DFT results

Crystal; Space group; Case; Functional; Result
YCo2BGe; I4mm; -; HSE12; calculated E_g 0.00 eV
tetragonal TiRu4Al3; I4/mmm; neutral point defect V_Ti, 32 atoms per supercell, pure elements as reference; PET-MAD-S 1.6 (machine-learned potential); formation energy 5.24 eV
La3Y2; -; (10-11) film, approx. thickness: 9 Å, orientation: {733} (parent cubic basis); DFT-r2SCAN; DOS within ~0.2 eV of E_F 1.514 states/eV per atom
tetragonal Cu2PSe4; I-42m; -; DFT-r2SCAN; DOS within ~0.4 eV of E_F 0.657 states/eV per atom
tetragonal Ag2Cu(101) slab; P4/nmm; film 8.2 angstroms in thickness; DFT (LDA); work function φ 4.79 eV
tetragonal Cu2InGa5P4S4; I-42m; -; DFT-r2SCAN; "hole conductivity effective mass (directional harmonic mean) 0.406 m0; mixing enthalpy with respect to P-4m2 CuIn3P2S2 and P-4m2 CuGa3P2S2 16.27 meV/atom"
monoclinic TaMo3; C2/m; -; PET-MAD-S 1.6 (machine-learned potential); formation energy per atom -0.12 eV atom⁻¹
tetragonal Sc3CoZn2(110) slab; P4/mmm; film 9.0 angstroms in thickness; DFT-r2SCAN; E_surf 1.53 J m-2
IrNi; R-3m; -; DFT-r2SCAN; volume per atom 12.6 Å³ per atom
tetragonal CaRuSn(100) slab; P4/nmm; film 6.8 angstroms in thickness; DFT-PBEsol; DOS within ~0.2 eV of E_F 0.710 states/eV per atom
Pb8Te; I4/mmm; -; PET-MAD-S 1.6 (machine-learned potential); formation energy per atom 0.00 eV atom⁻¹
orthorhombic CaScCuS2Te; Cmcm; point defect Bi_Te, 1-in-6 replacement; N12; calculated E_gap (HOMO-LUMO) 0.000 eV